Calculated properties

Ge₇Si (#156) was studied in rSCAN, where its calculated minimum vertical band gap equals 0.419 eV.
RuFe₂Mn₃As₃ (#38) (under uniaxial strain of +0.8% in the [100] direction) was studied in PET-OMat-S (machine-learned potential), where its energy relative to the unstrained structure equals 0.276 meV atom⁻¹ and its uniaxial stress (+ tensile, − compressive) equals 0.868 GPa.
3R-MoSSe (#160) was studied in PBE+D3(BJ), where its volume equals 18.4 Å3/atom.
NiCo₂Ti₃Si₃ (#38) (under uniaxial strain of -3% in the [100] direction) was studied in PBEsol, where its maximum first-shell Ti–neighbour separation r_max equals 3.151 Å and its average lateral strain equals 1.140 %.
Within r²SCAN, LiBiTi2O6 (R3) (-1% biaxial strain in the (0001) plane) is found to have an energy relative to the unstrained structure of 2.021 meV atom⁻¹ and a mean in-plane stress σ_∥ (positive = tensile) of -2.865 GPa.
Within HSE06@PBE, ZnZrI6 (R3) (+3% shear strain between [11-20] and [1-100]) is found to have a calculated minimum vertical band gap of 2.531 eV.
Within r2SCAN+rVV10, Mo₂SSe₃ (#156) is found to have a volume of 20.0 Å3/atom.
NiFeB (#38) (under uniaxial strain of +0.5% in the [001] direction) was studied in PBE, where its maximum first-shell Fe–neighbour separation r_max equals 2.707 Å and its average lateral strain equals -0.145 %.
Within SCAN, GeSn₅N₈ (#216) (under uniaxial strain of +3% in the [001] direction) is found to have a volume of 12.8 Å3/atom.
Within AM05, MnTiCa₂O₆ (#123) (remark: not the ground state; doubtful) is found to have a mean density of states in a window of roughly ±0.2 eV centred on E_F of 0.088 states/eV per atom and a degree of spin polarisation around E_F of 92.93 %.
Within PBE, Au₄C₂Ge (#160) (under 3 GPa pressure) is found to have a unit-cell parameter a of 3.210 Å, a cell parameter along the c axis of 37.49 Å, a theoretical density of 13.17 g/cm^3, a mean nearest-neighbour (NN) spacing of 2.279 Å and an average distance from the Au site to its first coordination shell of 2.259 Å.
Within PBEsol, ReCaBa₂S₆ (#87) (under uniaxial strain of -2% in the [001] direction) is found to have a mean density of states in a window of roughly ±0.2 eV centred on E_F of 0.482 states/eV per atom, an energy relative to the unstrained structure of 2.394 meV atom⁻¹ and a uniaxial stress (+ tensile, − compressive) of -1.636 GPa.
Within MACE-MPA-0 (machine-learned potential), HgZnTe2 (R3m) is found to have a frequency of the lowest Γ-point optical mode (negative values denote imaginary frequencies) of 30.64 cm^-1.
Within WC, ZnAg (#166) is found to have a mean density of states in a window of roughly ±0.2 eV centred on E_F of 0.282 states/eV per atom.
Within SevenNet-l3i5+D3(BJ) (machine-learned potential), TaSbO₅ (#107) is found to have a volume of 18.7 Å3/atom.
ZnNi₃ (#221) was studied in MACE-MPA-0 (machine-learned potential), where its bulk elastic modulus equals 162 GPa.
Na₂SiO₃ (sodium metasilicate) (#36) ((010)-plane biaxial strain: -1.2%) was studied in PBEsol+D3, where its energy relative to the unstrained structure equals 1.215 meV atom⁻¹ and its mean in-plane stress σ_∥ (positive = tensile) equals -1.316 GPa.
Within PBE, Zn₃CdSe₄ (#25) ((100)-plane biaxial strain: +2.4%) is found to have a directional harmonic mean hole mass ⟨1/m_h*⟩⁻¹ of 0.187 m₀, an energy relative to the unstrained structure of 8.402 meV atom⁻¹ and a mean in-plane stress σ_∥ (positive = tensile) of 2.326 GPa.
HfSSe (#12) (+1.5% shear, axes [010] and [001]) was studied in GW (G0W0 from PBE), where its calculated energy band gap equals 1.10 eV.
Within WC, Ru₆La₂SiGe₃ (#187) is found to have a mean density of states in a window of roughly ±0.4 eV centred on E_F of 0.879 states/eV per atom.
Co₄YGdB₄ (#123) was studied in PBE+U, where its ΔE_f equals -0.55 eV/atom.
Ga₄SbN₃ (#215) was studied in GFN1-xTB (tight binding), where its volume equals 16.3 Å3/atom.
Within rSCAN, Sr₂AlNbO₆ (strontium aluminum niobate) (#123) ((100)-plane biaxial strain: -2%) is found to have a volume of 11.8 Å3/atom.
Within HSE06, Al₃ScZn₂O₈ (#166) ((0001)-plane biaxial strain: +1.6%) is found to have a calculated minimum vertical band gap of 5.327 eV.
YGaN2 (R-3m) was studied in r²SCAN, where its directional harmonic mean hole mass ⟨1/m_h*⟩⁻¹ equals 0.729 m₀.
Within PBE, Nb₃TaP₄ (#6) is found to have a theoretical density of 7.031 g/cm^3, a mean nearest-neighbour (NN) spacing of 2.452 Å, a unit-cell parameter a of 6.384 Å, a cell parameter along the b axis of 3.337 Å, a cell parameter along the c axis of 6.589 Å and an interaxial angle β in the conventional cell of 100.9 deg.
Hf₂CN (#164) was studied in PBEsol, where its mean density of states in a window of roughly ±0.2 eV centred on E_F equals 0.290 states/eV per atom and its average band velocity magnitude at E_F equals 5.486 10⁵ m/s.
SrSnO₃ (strontium stannate) (#148) (under uniaxial strain of -2% in the [0001] direction) was studied in PBE+D3, where its energy relative to the unstrained structure equals 2.277 meV atom⁻¹ and its uniaxial stress (+ tensile, − compressive) equals -2.336 GPa.
Within PBE+D3(BJ), AsP₂ (#11) is found to have a theoretical density of 4.347 g/cm^3, a mean nearest-neighbour (NN) spacing of 2.331 Å, a unit-cell parameter a of 3.951 Å, a cell parameter along the b axis of 3.471 Å, a cell parameter along the c axis of 7.843 Å and an interaxial angle β in the conventional cell of 103.6 deg.
Within PET-OMat-S (machine-learned potential), AlGaInSb₃ (#44) ((100)-plane biaxial strain: +1%) (remark: without LO-TO splitting) is found to have a highest phonon wavenumber at q = 0 (without LO–TO splitting) of 302 cm^-1.
A freestanding sheet of GaTe (gallium(II) telluride) (biaxial in-plane strain ε = +1%) was studied in PBE0@PBE, where its calculated minimum vertical band gap equals 2.741 eV.
zinc-blende InAs (F-43m) (+6.75% shear strain between [001] and [110]) was studied in GFN1-xTB (tight binding), where its frequency of the lowest Γ-point optical mode (negative values denote imaginary frequencies) equals 224.2 cm^-1.